Computed values

[LAK on r2SCAN+rVV10 geometries] vanadium-doped 2H-WS2 (P63/mmc) at a doping concentration of 2.3×10²¹ cm⁻³ (12.5% of W sites), layered bulk, neutral dopants in a periodic supercell, undoped r2SCAN+rVV10 lattice parameters, without SOC (remark: not checked against measurements): mean energy of the second-lowest V d level in the valence band (above the valence band edge) = -0.600 eV, bottom of the second-lowest V d level in the valence band (above the valence band edge) = -0.780 eV, top of the second-lowest V d level in the valence band (above the valence band edge) = -0.030 eV, filling of the second-lowest V d level in the valence band = 51 %, share on V of the second-lowest V d level in the valence band = 31 %